1. freestanding anatase-phase (I41/amd) TiO2 nanosheet with (100) faces and 8 cation layers, 2×1 lateral supercell (A = 72 Å²), top and bottom surfaces each carrying 4 NH3: r²SCAN+rVV10 (remark: not checked against measurements; these methods wrongly put other TiO2 phases below rutile) excess energy over bulk rutile (space group P42/mnm) and isolated NH3 at 0 K 47.1 meV per cation, bulk energy of the corresponding polymorph with respect to rutile (P42/mnm) -4.3 meV per cation